DFT results

With r²SCAN, we obtain for Hg3KRb2F12 (P-1) an average electron effective mass of 6.40 m_0. With r²SCAN, we obtain for KRuV2O8 (C2/m) an average electron effective mass of 2.10 m_0. Calculations on Ni2MgO4 (C2/m) with r2SCAN+U yield an average electron effective mass of 1.20 m_0. With r2SCAN+rVV10, we obtain for Cs8Br3Cl4 (C2/m) an average electron effective mass of 0.89 m_0. With r2SCAN+rVV10, we obtain for Cs8I3Br4 (C2/m) an average electron effective mass of 0.83 m_0. With r2SCAN+U, we obtain for CoNiAg2F7 (Imma) an average electron effective mass of 8.40 m_0. With r2SCAN+U, we obtain for V3O7 (trivanadium heptoxide) (P2_1) an average electron effective mass of 2.30 m_0. With r²SCAN, we obtain for RbOsV2O8 (P-1) an average electron effective mass of 1.70 m_0. Calculations on RuCs4O5 (C2) with r²SCAN yield an average electron effective mass of 27.00 m_0. With r²SCAN, we obtain for Nb2GdO6 (P-1) an average electron effective mass of 7.70 m_0. Calculations on V3TeBr4Cl3 (P1) with r2SCAN+U+rVV10 yield an average electron effective mass of 16.00 m_0. With r²SCAN, we obtain for BiBa2F8 (Imm2) an average electron effective mass of 29.00 m_0. With r2SCAN+U, we obtain for Cr3Co3Te2O16 (Cm) an average electron effective mass of 4.10 m_0. Calculations on SnCrTl2Br6 (P-1) with r2SCAN+U+rVV10 yield an average electron effective mass of 3.30 m_0. Calculations on SrYMnS4 (P-1) with r²SCAN yield an average electron effective mass of 5.80 m_0. Calculations on Li4FeN2 (lithium nitridoferrate(II)) (P-1) with r²SCAN yield an average electron effective mass of 1.80 m_0. With r2SCAN+U, we obtain for BaLa3Ti4O12 (P1) an average electron effective mass of 2.00 m_0. With r²SCAN, we obtain for PuAuF6 (P-1) an average electron effective mass of 14.00 m_0. Calculations on CdAg2F6 (P-1) with r²SCAN yield an average electron effective mass of 21.00 m_0. Calculations on Mn(SO4)2 (manganese(IV) sulfate) (P-1) with r2SCAN+U+rVV10 yield an average electron effective mass of 4.90 m_0. Calculations on CuFe2F8·2H2O (C2/c) with r2SCAN+U yield an average electron effective mass of 18.00 m_0. With r2SCAN+U, we obtain for CaCoO(AsO4) (P212121) an average electron effective mass of 13.00 m_0. With r2SCAN+U, we obtain for PdMnF6 (R-3) an average electron effective mass of 7.20 m_0. Calculations on MnCu2Br8 (P-1) with r2SCAN+U+rVV10 yield an average electron effective mass of 4.40 m_0.